1. bare m-HfO2(001) surface, C atom (in C5H7O2; bonded to O and 2 C; one of 2 alike) of reacted acetylacetone (enol) (split into C5H7O2 (on Hf) and H (on O)), adsorption density 0.95 nm⁻²: r2SCAN on r2SCAN+rVV10 geometries (remark: the surface is metastable, as it has a lower form; other products may be lower) ground-state Bader charge of C 0.76 e, max–min spread in initial-state C 1s chemical shifts among like atoms 0.06 eV
2. (101) surface of α-cristobalite SiO2 with a single-silanol density of 4.9 nm⁻², C atom (in a molecule with no bond to the surface; bonded to 3 H and N; one of 4 alike) of intact adsorbed Hf(NEtMe)4, adsorption density 0.61 nm⁻²: r2SCAN on r2SCAN+rVV10 geometries (remark: at best metastable, as a reacted form is lower) ground-state Bader charge of C 0.33 e, Bader charge of C with the core hole (hole charge included) -0.74 e, adsorbate's uptake of Bader electrons in response to core ionisation (overstates the charge transfer) 0.05, max–min spread in initial-state C 1s chemical shifts among like atoms 0.37 eV
3. α-Al2O3 (space group R-3c, #167), C_Al–C_O complex, charge -1, atom: C with 1 C at 1.32 Å and 2 O at 1.43 to 1.46 Å, part of the defect: r2SCAN ground-state Bader charge of C 0.58 e
4. bare Si(100), with buckled dimers (p(2×2)), C atom (bonded to H and 2 C) of intact adsorbed hexafluoroacetylacetone (enol), coverage 0.85 per nm²: r2SCAN on r2SCAN+rVV10 geometries ground-state Bader charge of C -0.16 e
5. Ru(0001) slab with H adatoms in threefold fcc sites at full monolayer coverage, C atom (bonded to 2 H, N and C) of intact adsorbed BuNH2, adsorption density 0.99 nm⁻²: r2SCAN on r2SCAN+rVV10 geometries (remark: the hole is probably overscreened in this small cell) Bader charge of C with the core hole (hole charge included) -0.76 e, adsorbate's uptake of Bader electrons in response to core ionisation (overstates the charge transfer) 0.32
6. clean Mo(110) surface, C atom (bonded to 3 H and C; one of 4 alike) of intact adsorbed SiH3(NiPr2), adsorption density 0.89 nm⁻²: r2SCAN on r2SCAN+rVV10 geometries (remark: at best metastable, as a reacted form is lower) ground-state Bader charge of C 0.01 e, Bader charge of C with the core hole (hole charge included) -1.10 e, adsorbate's uptake of Bader electrons in response to core ionisation (overstates the charge transfer) 0.52, max–min spread in initial-state C 1s chemical shifts among like atoms 0.34 eV
7. clean Ir(111) surface, C atom (in C2H5; bonded to 3 H and C) of reacted ZnEt2 (split into C2H5Zn (on Ir) and C2H5 (on Ir)), adsorption density 0.98 nm⁻²: r2SCAN on r2SCAN+rVV10 geometries (remark: other products may be lower) ground-state Bader charge of C -0.03 e, Bader charge of C with the core hole (hole charge included) -1.12 e, adsorbate's uptake of Bader electrons in response to core ionisation (overstates the charge transfer) 0.51